{"compound": "Ga3InSe4", "system": "neutral missing indium atom in a sheet, 32-atom supercell", "method": "GGA-PBEsol", "remark": "doubtful", "electron work function [eV]": 5.74}
{"compound": "La2Ni2AsP", "space_group": "P-6m2", "system": "(11-20) surface, 8.1 Å film", "method": "GGA-PBEsol", "electron work function [eV]": 3.39}
{"compound": "In3Pt2Y2", "space_group": "No. 12", "system": "(100) slab, 9.5 Å thin film", "method": "r²SCAN", "electron work function [eV]": 3.74}
{"compound": "Ru2Co2NiAl5", "space_group": "Amm2", "system": "(010) surface, 6.1 Å film", "method": "HSE", "remark": "doubtful", "electron work function [eV]": 4.74}
{"compound": "Sc2GeTe", "space_group": "No. 160", "system": "(11-20) slab, 5.9 Å thin film", "method": "GGA-PBEsol", "electron work function [eV]": 3.92}
{"compound": "Mg3Ba4", "space_group": "No. 139", "system": "(101) slab, 4.2 Å thin film", "method": "r²SCAN", "electron work function [eV]": 2.41}
{"compound": "In6Ni4La", "space_group": "No. 121", "system": "(001) slab, 14.2 Å thin film", "method": "BEEF-vdW", "electron work function [eV]": 4.43}
{"compound": "BiSnAuNi", "space_group": "No. 156", "system": "(11-20) slab, 8.4 Å thin film", "method": "GGA-PBEsol", "electron work function [eV]": 4.48}
{"compound": "In2PdSc", "space_group": "No. 63", "system": "(001) slab, 7.3 Å thin film", "method": "HSE12s", "remark": "doubtful: the differences between the cells may be largely numerical noise or rounding", "electron work function [eV]": 4.03}
{"compound": "Y3Zn2Si4", "space_group": "C2/m", "system": "(010) surface, 8.1 Å film", "method": "vdW-DF2", "electron work function [eV]": 4.31}
{"compound": "Mo4W2Ta2Ti", "space_group": "No. 12", "system": "(100) slab, 6.4 Å thin film", "method": "GGA-PBEsol", "electron work function [eV]": 4.41}
{"compound": "Y2MgSe3", "space_group": "No. 139", "system": "(110) slab, 11.2 Å thin film", "method": "LDA", "electron work function [eV]": 3.22}
{"compound": "BaMo3Te3", "system": "(0001) film, about 11 Å thick, with Tl for the outermost Ba", "method": "optB88-vdW", "electron work function [eV]": 3.89}
{"compound": "InRu3Nb2", "space_group": "No. 123", "system": "(110) slab, 4.5 Å thin film", "method": "vdW-DF-cx", "electron work function [eV]": 4.30}
{"compound": "ZnRu4Ti5", "space_group": "No. 123", "system": "(110) slab, 8.6 Å thin film", "method": "GGA-PBEsol", "electron work function [eV]": 4.58}
{"compound": "Ta5Mo4Co", "system": "(110) film, about 9 Å thick, with Ni for the outermost Co", "method": "BEEF-vdW", "electron work function [eV]": 4.81}